Formula, Symmetry, Method, Average Ge-site bond length (6 nearest neighbors) [Å]
HfGeO4 (hafnium germanate), "P2/c, monoclinic", PBEsol, 1.926
HfGe3O8, "P2, monoclinic", PBEsol, 1.918
HfGe2SiO8, "Pm, monoclinic", r²SCAN, 1.901
GeSSe, C2/m, r2SCAN+D3(BJ), 2.478